DFT results

r2SCAN+rVV10 predicts that NiSe₄ (C2/c) has a D_calc of 5.67 g/cm^3, a decomposition energy ΔEd (compound minus competing phases) of 84 meV atom⁻¹, a cohesion energy of 3.27 eV/atom and a density of states at the Fermi energy of 0.32 per eV per atom.
r2SCAN+rVV10 predicts that CmPS3 (P21/c) has a D_calc of 5.55 g/cm^3, a decomposition energy ΔEd (compound minus competing phases) of 151 meV atom⁻¹ and a cohesion energy of 4.55 eV/atom.